compound & space group & theory & volume [Å³/atom] \\
\hline
Tm2Sn2O7 & Fd-3m & r2SCAN & 12 \\